Calculated properties

α-magnesium antimonide (keeping the Mg$_{3}$Bi$_{2}$ lattice) was studied in PBEsol (remark: doubtful: the gap is so narrow that the bands may be crossed or inverted), where its calculated VBM–CBM gap equals 0.05 eV. Measurements on unstrained Mg3Sb2 (hexagonal, P-3m1) find a band gap of 0.82 eV.
Within PBE+D3, CuSbF$_{2}$Br$_{2}$ (P4mm, #99) (keeping the CuSbF$_{2}$Cl$_{2}$ lattice) is found to have a calculated VBM–CBM gap of 0.00 eV.
Mg$_{4}$TiSnO$_{8}$ (F-43m, #216) was studied in HSEsol, where its calculated VBM–CBM gap equals 4.66 eV.
Within r²SCAN+D4, AgCu2Ga (P4/mmm) (+3% biaxial strain in the (001) plane) is found to have a calculated VBM–CBM gap of 0.00 eV.